r²SCAN+rVV10 predicts that a neutral O self-interstitial in BaMnS₂O₈ (P321) (36-atom supercell) has a calculated largest eigenvalue gap in the neighborhood of the Fermi level of 3.936 eV and a calculated electronic gap between occupied and empty levels of 3.936 eV.
HSE06 hybrid DFT predicts that Cd on the In site (site 3 of 3) in indium aluminum antimonide (In₆AlSb₇) (P1) (1 in every 12 substituted) has a calculated largest eigenvalue gap in the neighborhood of the Fermi level of 0.593 eV and a calculated electronic gap between occupied and empty levels of 0.000 eV.